DFT results

- Zr5Ge3 on GaP(110): r2SCAN with HSE06 band edges (remark: this method failed its lab check) electron barrier 0.77 eV, hole barrier 1.47 eV
- VRh3 on top of N-terminated diamond(110): r2SCAN with HSE06 band edges (remark: this method failed its lab check) electron barrier 2.08 eV, hole barrier 3.21 eV
- MgWO4(−111) (wolframite type) with a Ni(111) overlayer: r2SCAN+rVV10 with HSE06 band edges electron barrier 0.96 eV
- Pm-3m ScAl3(100) on P21/m In6S7(101): r2SCAN+rVV10 with HSE06 band edges (remark: this method failed a lab check: a barrier's change between two metals on one substrate) electron barrier 0.20 eV, hole barrier 0.50 eV
- Nb2AlC on SiGe(001): r2SCAN with HSE06 band edges (remark: this method failed its lab check) electron barrier 0.50 eV, hole barrier 0.53 eV
- Cu(001) on V2O5(001) (shcherbinaite structure): r2SCAN+rVV10 with HSE06 band edges electron barrier 0.49 eV
- γ′-Cu3Al(100)/zinc-blende AlSb(111)B interface: r2SCAN+rVV10 with HSE06 band edges (remark: this method failed a lab check: a barrier's change between two metals on one substrate) electron barrier 1.12 eV, hole barrier 0.43 eV
- fcc Rh(100)/monoclinic NdSe2(100) interface: r2SCAN+rVV10 with HSE06 band edges (remark: this method failed a lab check: a barrier's change between two metals on one substrate; 4f levels left out) electron barrier -0.04 eV, hole barrier 0.48 eV
- Au3In on In2AsP(001): r2SCAN with HSE06 band edges (remark: this method failed its lab check) electron barrier 0.01 eV, hole barrier 0.74 eV
- Im-3m Fe(100) on I-42m Cu2CdGeTe4(001): r2SCAN+rVV10 with HSE06 band edges (remark: this method failed a lab check: a barrier's change between two metals on one substrate) electron barrier 0.11 eV, hole barrier 0.42 eV
- cubic ZrIr3(100)/monoclinic Al2O3(100) interface: r2SCAN+rVV10 with HSE06 band edges (remark: this method failed a lab check: a barrier's change between two metals on one substrate) electron barrier 1.85 eV, hole barrier 4.79 eV
- pyrite-type PdAs2(100)/tetragonal SnO(001) interface: r2SCAN+rVV10 with HSE06 band edges (remark: this method failed a lab check: a barrier's change between two metals on one substrate) electron barrier -0.16 eV, hole barrier 0.41 eV